Computed values

C40 CrSi2 [P6222], Hf substituting for Cr, 1 in 9 by r2SCAN+rVV10 => substitution energy 0.98 eV
Bi4O11Ta2 [#2], P_{O} (site 4 of 11), 1 in every 22 substituted by r2SCAN => substitution energy 5.60 eV
Al4NiSi2Y2 [#12], Pd_{Ni}, 1 in every 4 substituted by LDA (remark: doubtful: it includes the strain energy of another functional's geometry) => substitution energy -0.24 eV
B2 rhodium aluminide [#221], Li_{Rh}, 1 in every 32 substituted by r2SCAN+rVV10+SOC (remark: doubtful) => substitution energy 1.75 eV
Ge3IrLa2 [#69], Mn_{Ir}, 1 in every 4 substituted by SevenNet-0 (machine-learned potential) => substitution energy 1.43 eV
AuCoS2 [#13], Hg_{Au}, 1 in every 8 substituted by r2SCAN+SOC (remark: doubtful: it includes the strain energy of another functional's geometry) => substitution energy 0.28 eV
AuLaSb [#194], Cd_{Sb}, 1 in every 12 substituted by PBEsol => substitution energy 1.57 eV
BaO14P4V2 [#2], Ti_{V}, 1 in every 4 substituted by HSE06 => substitution energy -0.90 eV
ordered Cd0.25Hg0.25Zn0.5Te [#160], Mg_{Zn} (site 2 of 2), 1 in every 8 substituted by HSE06 => substitution energy -0.85 eV
chalcopyrite BCuSe2, S_{Se}, 1 in every 16 substituted by HSE06 => substitution energy -0.37 eV
MgNiSi [#129], Al_{Ni}, 1 in every 8 substituted by LDA (remark: doubtful: it includes the strain energy of another functional's geometry) => substitution energy 0.95 eV
Ga2HfZr2 [#127], Al_{Ga}, 1 in every 12 substituted by PBEsol => substitution energy 0.52 eV